First-principles data

- SrAg<sub>2</sub>GaS<sub>4</sub> [I-42m]: HSE06 (remark: doubtful: it includes the strain energy of another functional's geometry) E<sub>f</sub> -0.9 eV atom⁻¹
- Zr<sub>3</sub>Ti<sub>3</sub>Ge<sub>2</sub>Si [P-62m]: r²SCAN E<sub>f</sub> -0.9 eV atom⁻¹
- YAuIn [P-62m]: r2SCAN+SOC (remark: doubtful: it includes the strain energy of another functional's geometry) E<sub>f</sub> -0.9 eV atom⁻¹
- Sc<sub>4</sub>ZrRh [C2/m]: PET-OMat-S (machine-learned potential) E<sub>f</sub> -0.3 eV atom⁻¹
- BiHfSr$_2$O$_6$ [C2/m]: GGA-PBEsol E<sub>f</sub> -2.7 eV atom⁻¹
- WSi<sub>2</sub>C<sub>3</sub> [Imm2]: PET-OMat-S (machine-learned potential) E<sub>f</sub> 0.3 eV atom⁻¹
- Sc<sub>2</sub>Rh<sub>4</sub>Zn<sub>2</sub>B [I4/mmm]: r2SCAN+rVV10 (remark: doubtful: it includes the strain energy of another functional's geometry) E<sub>f</sub> -0.8 eV atom⁻¹
- Sr2SiO4 [Fddd]: PBEsol+D3(BJ) (remark: doubtful: it includes the strain energy of another functional's geometry) E<sub>f</sub> -3.2 eV atom⁻¹; vs measured: Sr2SiO4 (phase not stated): formation enthalpy -2304.5 kJ/mol (298 K)
- Hf<sub>5</sub>ZrVSb<sub>2</sub> [Amm2]: GGA-PBEsol E<sub>f</sub> -0.4 eV atom⁻¹
- Ga<sub>6</sub>TeSe<sub>2</sub>S<sub>3</sub> [P3m1]: PET-OMat-S+D3(BJ) (machine-learned potential) E<sub>f</sub> -0.6 eV atom⁻¹
- K<sub>2</sub>LiAlP<sub>2</sub> [Ibam]: PET-OMAD-S (machine-learned potential) E<sub>f</sub> -0.7 eV atom⁻¹
- LaAu<sub>2</sub>In<sub>2</sub> [I4/mmm]: MACE-MPA-0 (machine-learned potential) E<sub>f</sub> -0.6 eV atom⁻¹
- ScTi<sub>5</sub>Zn<sub>7</sub> [R3m]: MACE-MPA-0 (machine-learned potential) E<sub>f</sub> -0.2 eV atom⁻¹
- SrPdSi<sub>3</sub> [I4mm]: GGA-PBEsol E<sub>f</sub> -0.6 eV atom⁻¹
- Ti<sub>4</sub>C<sub>2</sub>PSe [P-6m2]: LDA (remark: doubtful: it includes the strain energy of another functional's geometry) E<sub>f</sub> -1.2 eV atom⁻¹
- RbAlS<sub>2</sub> [Ama2]: r²SCAN E<sub>f</sub> -1.5 eV atom⁻¹
- Ti4VN4 [I4/m]: vdW-DF-C09 (remark: doubtful: it includes the strain energy of another functional's geometry) E<sub>f</sub> -2.0 eV atom⁻¹
- Sn<sub>2</sub>BiSbSe<sub>5</sub> [Cm]: r²SCAN E<sub>f</sub> -0.3 eV atom⁻¹
- MgSc<sub>2</sub>Se [R-3m]: GGA-PBEsol E<sub>f</sub> -0.8 eV atom⁻¹
- Hf<sub>6</sub>CN<sub>2</sub> [P-31m]: HSE06 (remark: doubtful: it includes the strain energy of another functional's geometry) E<sub>f</sub> -1.1 eV atom⁻¹
- CsRbBrI [P4/mmm]: GGA-PBEsol E<sub>f</sub> -1.7 eV atom⁻¹
- LuH<sub>3</sub> [P-3c1]: r2SCAN+D3(BJ)-ATM+SOC E<sub>f</sub> -0.7 eV atom⁻¹
- Al<sub>8</sub>P<sub>5</sub>As<sub>3</sub> [Cm]: r²SCAN E<sub>f</sub> -0.7 eV atom⁻¹
- Hg6TeS5 [P1]: PET-OMAD-S+D3(BJ) (machine-learned potential) E<sub>f</sub> -0.2 eV atom⁻¹
- MgZr<sub>3</sub>Ir<sub>2</sub>NiAl<sub>2</sub> [Amm2]: HSE06 (remark: doubtful: it includes the strain energy of another functional's geometry) E<sub>f</sub> -0.8 eV atom⁻¹
- Rh<sub>3</sub>Ga<sub>2</sub>Al<sub>2</sub> [R-3m]: WC (remark: doubtful: it includes the strain energy of another functional's geometry) E<sub>f</sub> -0.8 eV atom⁻¹
- CdHg<sub>4</sub>SeS<sub>4</sub> [P1]: PET-OMAD-S (machine-learned potential) E<sub>f</sub> -0.3 eV atom⁻¹
- Ga<sub>5</sub>N<sub>3</sub>As<sub>2</sub> [C2]: SCAN (remark: doubtful: it includes the strain energy of another functional's geometry) E<sub>f</sub> -0.3 eV atom⁻¹
- TiTa<sub>2</sub>Mo<sub>6</sub> [P-31m]: r2SCAN+rVV10 (remark: doubtful: it includes the strain energy of another functional's geometry) E<sub>f</sub> -0.1 eV atom⁻¹
- TiSn2TaSe8 [P2/m]: r2SCAN+D3(BJ) E<sub>f</sub> -0.7 eV atom⁻¹
- Ag<sub>3</sub>AsS<sub>4</sub> [Pmn2<sub>1</sub>]: LDA (remark: doubtful: it includes the strain energy of another functional's geometry) E<sub>f</sub> -0.1 eV atom⁻¹
- Sr<sub>4</sub>PdAu<sub>3</sub>Zn<sub>4</sub> [Pm]: HSE06 E<sub>f</sub> -0.6 eV atom⁻¹